compound	space group	case	method	remark	result
Pt2GeSi	Cm	-	mBEEF	-	volume 16.3 Å³ per atom
Ni5Au	P4/mmm	-	BEEF-vdW	-	formation energy 0.09 eV per atom
intermetallic NiAuCd2	R3m, rhombohedral	-	DFT-PBEsol	-	lowest optical phonon at the zone centre (negative if imaginary) 47.81 cm⁻¹
ordered K0.2Na0.8Br	R-3m, rhombohedral	-	DFT-PBEsol	-	formation energy -1.70 eV per atom
O2 Ru2 S4 Sr1	C2, monoclinic	+2% biaxial strain parallel to (001), zero out-of-plane strain	MACE-MPA-0 (machine-learned potential)	doubtful: it relaxed to a cell whose proportions differ from the given one's by over 8%	energy relative to the unstrained cell 3.410 meV/atom; mean in-plane stress, positive in tension 1.456 GPa
beryllium cadmium selenide BeCd3Se4	P-43m, cubic	-	DFT-r2SCAN	-	highest zone-centre vibration of the computed cell 414.1 cm⁻¹
magnesium cadmium zinc sulfide MgCd2Zn3S6	Pmm2, orthorhombic	-	DFT-r2SCAN	-	formation energy -1.04 eV per atom
Br2 Cl4 In1 Tl1	P1, triclinic	-	DFT (LDA)	doubtful: it includes the strain energy of another functional's geometry	energy of mixing from TlCl2Br and InCl2Br in the Cm structure 0.284 meV/atom